First-principles data

HSE06 hybrid DFT run on CuAu2PO4 (space group P1) finished: magnetic moment = 0.00 μ_B/atom
r2SCANh run on CuMg3O4 (space group Pm-3m) (remark: the magnetic order is undecided) finished: largest atom-resolved magnetic moment = 0.62 μ_B, net magnetization = 0.00 T, FM stabilisation energy against the most favourable competing order = -8 meV per magnetic atom
r2SCANh run on Li5TaO5 (space group C2/m) finished: calculated lowest direct bandgap = 5.33 eV, ρ_calc = 4.65 g cm⁻³, energy relative to competing phases = 4 meV per atom
HSE06 hybrid DFT run on SrBa2SeO6 (space group Fm-3m) finished: lattice thermal conductivity along the a axis at 300 K from the Boltzmann transport equation with HSE06 = 2.58 W/m-K, HSE06 phonon thermal conductivity in the b direction at 300 K from Boltzmann transport theory = 2.58 W/m-K, lattice thermal conductivity along the c axis at 300 K (BTE, HSE06) = 2.58 W/m-K, phonon MFP at 50% of cumulative κL at 300 K from the HSE06 Boltzmann transport equation = 3.9 nm, orientation-averaged phonon thermal conductivity at 300 K excluding phonon-isotope scattering (BTE with the HSE06 hybrid functional) = 2.61 W/m-K, fraction of the scattering of heat-carrying phonons arising from four-phonon (4ph) processes in an HSE06 Boltzmann transport calculation at 300 K = 30.0 %